DFT results

At the B3LYP-D4/C-PCM with 12 explicit outer waters level, [MoO3(HPO4)]²⁻ dissolved in water (tetrahedral, singlet, ligand bound by 1 phosphoryl O, protonated at phosphoryl O; ligand, in any protonation state: phosphate) shows an average Mo–O(phosphoryl) bond length of 1.899 Å, an average molybdenum–oxo bond length of 1.737 Å, a number of H-bonds donated to outer-shell waters of 1 and a hydrogen-bond number N_HB (donor: outer waters, acceptor: solute) of 10.